Compound  Space group  Case  Theory  Remark  Result
WReS4  #8  -  optB88-vdW  -  density of electronic states g(E) within roughly 0.2 eV on either side of the Fermi level 0.485 states/eV per atom
CoB (cobalt monoboride)  -  (010)-oriented slab, ~11 Å thick, outermost B replaced by Al  PBE  -  density of electronic states g(E) within roughly 0.2 eV on either side of the Fermi level 0.670 states/eV per atom; spin polarization ratio near the Fermi energy -16.25 %; maximum local spin moment 0.567 μ_B
CoAg  #187  (11-20)-oriented surface, 5.3 Å thin film  PBEsol  -  density of electronic states g(E) within roughly 0.2 eV on either side of the Fermi level 1.083 states/eV per atom; spin polarization ratio near the Fermi energy -66.42 %; maximum local spin moment 1.843 μ_B
PdCd3  Pm-3m  (111) surface, 4.8 Å film  PBEsol  doubtful  density of electronic states g(E) within roughly 0.2 eV on either side of the Fermi level 0.352 states/eV per atom
PdSn4  #68  (110)-oriented surface, 5.6 Å thin film  PBEsol  -  density of electronic states g(E) within roughly 0.2 eV on either side of the Fermi level 0.378 states/eV per atom
AuCdSn8  #21  (010)-oriented surface, 17.7 Å thin film  PBEsol  doubtful  density of electronic states g(E) within roughly 0.2 eV on either side of the Fermi level 0.387 states/eV per atom
WC-type niobium nitride  -  (11-20)-oriented surface, 8.9 Å thin film  r2SCAN  -  density of electronic states g(E) within roughly 0.2 eV on either side of the Fermi level 0.540 states/eV per atom
Fe5Ni2  #12  (100)-oriented surface, 12.2 Å thin film  WC  -  density of electronic states g(E) within roughly 0.2 eV on either side of the Fermi level 1.130 states/eV per atom; spin polarization ratio near the Fermi energy -29.06 %; maximum local spin moment 2.588 μ_B